With HSE, we obtain for Ba2Zn2Be2Mn2As2Te5 in I-4m2 a calculated bandgap energy of 1.29 eV.